Simulation summary

| Compound | Space group | Method | Remark | Energy relative to the Pm-3m structure [meV/atom] |
|---|---|---|---|---|
| Ti3In | No. 59 | DFT (LDA) | doubtful: it includes the strain energy of another functional's geometry | 2.55 |